Simulation summary

Calculations on the reaction Al* + F* + Hdmae(g) → Al(dmae)* + HF(g) (dmae = 2-dimethylaminoethoxide) at the added Al atom (originally bonded to 5 F) on α-AlF3(01-12) with one added AlF3 unit (1.92 nm² cell) with ωB97M-V//r2SCAN+rVV10 (remark: not checked against measurements) yield a ΔE of ligand uptake of -1.18 eV.